amorphous In-Ga oxide (In:Ga = 1:1), O atom (neighbours Ga at 1.80 Å (which has 5 O), Ga at 1.86 Å (4 O), In at 2.07 Å (4 O); 3.74 Å from the defect) at an O vacancy holding one H (charge 0; as H on metal; the missing O was bonded to 3 In; nearest metals In at 1.9 Å, In at 2.1 Å, Ga at 3.2 Å, In at 3.3 Å and In at 3.5 Å) by LAK on r²SCAN geometries (remark: a learned potential made the glass; it may ionize in a larger cell; this form is never the stable one in HSE06) -> local s spin magnetization inside the PAW sphere 0.006 electrons, spin-up minus spin-down p occupancy of the atom's PAW sphere 0.055 electrons
low-density amorphous InGaZnO4 (4.75 g/cm³), O atom (neighbours Zn at 1.90 Å (which has 4 O), In at 2.05 Å (4 O), In at 2.10 Å (5 O); 2.63 Å from the defect) at interstitial H (charge 0; as H on metal; nearest metals In at 1.8 Å, Ga at 3.0 Å, Ga at 3.6 Å, Zn at 3.6 Å and Zn at 4.3 Å) by r²SCAN (remark: a learned potential made the glass; the structure isn't a minimum in HSE06; this form is never the stable one in HSE06) -> local s spin magnetization inside the PAW sphere 0.004 electrons, spin-up minus spin-down p occupancy of the atom's PAW sphere 0.149 electrons
amorphous In-Ga-Zn oxide (In:Ga:Zn = 1:3:6), Ga atom (neighbours O at 1.80, 1.83, 1.84 and 1.90 Å; nearest metal Zn at 2.77 Å; 3.07 Å from the defect) at an O vacancy (charge +1; the missing O was bonded to 1 Ga and 3 Zn; nearest metals Zn at 2.1 Å, Zn at 2.2 Å, Zn at 2.5 Å, Ga at 2.5 Å and Ga at 3.1 Å) by LAK on r²SCAN geometries (remark: a learned potential made the glass; this form is never the stable one in HSE06) -> local s spin magnetization inside the PAW sphere 0.002 electrons, spin-up minus spin-down p occupancy of the atom's PAW sphere 0.006 electrons, local d spin magnetization in the PAW sphere 0.003 electrons
amorphous indium gallium oxide with an atomic In:Ga ratio of 2:1, In atom (neighbours O at 2.12, 2.12, 2.16, 2.24, 2.27 and 2.38 Å; nearest metal In at 3.18 Å; 6.56 Å from the defect) at an O vacancy holding one H (charge 0; as H on metal; the missing O was bonded to 2 In and 1 Ga; nearest metals Ga at 1.9 Å, In at 2.2 Å, In at 2.3 Å, In at 3.4 Å and In at 3.5 Å) by r²SCAN (remark: a learned potential made the glass; this form is never the stable one in HSE06) -> local s spin magnetization inside the PAW sphere 0.002 electrons, spin-up minus spin-down p occupancy of the atom's PAW sphere 0.001 electrons, local d spin magnetization in the PAW sphere 0.001 electrons
amorphous gallium zinc oxide with an atomic Ga:Zn ratio of 1:5, Zn atom (neighbours O at 1.92, 1.95 and 1.96 Å; nearest metal Zn at 2.53 Å; 2.18 Å from the defect) with the most spin in its sphere at an O vacancy (charge +1; the missing O was bonded to 5 Zn; nearest metals Zn at 2.2 Å, Zn at 2.2 Å, Zn at 2.3 Å, Zn at 2.4 Å and Zn at 2.7 Å) by LAK on r²SCAN geometries (remark: a learned potential made the glass; it may ionize in a larger cell; this form is never the stable one in HSE06) -> local s spin magnetization inside the PAW sphere 0.055 electrons, spin-up minus spin-down p occupancy of the atom's PAW sphere 0.052 electrons, local d spin magnetization in the PAW sphere 0.007 electrons
amorphous 3:1:2 indium-gallium-zinc oxide, In atom (neighbours O at 2.07, 2.10, 2.11, 2.21 and 2.41 Å; nearest metal Zn at 3.01 Å; 2.28 Å from the defect) at an O vacancy (charge +1; the missing O was bonded to 4 In; nearest metals In at 1.9 Å, In at 2.2 Å, In at 2.3 Å, In at 2.4 Å and Ga at 3.4 Å) by HSE06 on r²SCAN geometries (remark: a learned potential made the glass; it may ionize in a larger cell) -> local s spin magnetization inside the PAW sphere 0.005 electrons, spin-up minus spin-down p occupancy of the atom's PAW sphere 0.002 electrons, local d spin magnetization in the PAW sphere 0.003 electrons
amorphous gallium zinc oxide with an atomic Ga:Zn ratio of 1:1, Ga atom (neighbours O at 1.80, 1.84, 1.87 and 1.87 Å; nearest metal Zn at 2.93 Å; 4.58 Å from the defect) at an O vacancy (charge +1; the missing O was bonded to 2 Ga and 1 Zn; nearest metals Ga at 1.8 Å, Zn at 2.5 Å, Ga at 2.7 Å, Zn at 3.6 Å and Ga at 3.7 Å) by LAK on r²SCAN geometries (remark: a learned potential made the glass; this form is never the stable one in HSE06) -> local s spin magnetization inside the PAW sphere 0.003 electrons, spin-up minus spin-down p occupancy of the atom's PAW sphere 0.004 electrons, local d spin magnetization in the PAW sphere 0.001 electrons
amorphous Ga-Zn oxide (Ga:Zn = 5:1), Ga atom (neighbours O at 1.82, 1.83, 1.86 and 1.88 Å; H at 2.19 Å; nearest metal Ga at 3.01 Å; 2.19 Å from the defect) at interstitial H (charge 0; as H on metal; nearest metals Zn at 1.9 Å, Ga at 1.9 Å, Ga at 2.2 Å, Ga at 2.9 Å and Zn at 2.9 Å) by LAK on r²SCAN geometries (remark: a learned potential made the glass; this form is never the stable one in HSE06) -> local s spin magnetization inside the PAW sphere -0.004 electrons, spin-up minus spin-down p occupancy of the atom's PAW sphere -0.006 electrons, local d spin magnetization in the PAW sphere -0.001 electrons